isolated CO₂ molecule on a freestanding monolayer of hexagonal BN with a four-atom nanopore (one nitrogen atom and its three neighbors missing) whose 6 rim atoms are replaced by oxygen, at the transition state for passing through / r2SCAN+rVV10 / calculated occupied–unoccupied gap at the Brillouin-zone centre (68-atom periodic sheet): 5.40 eV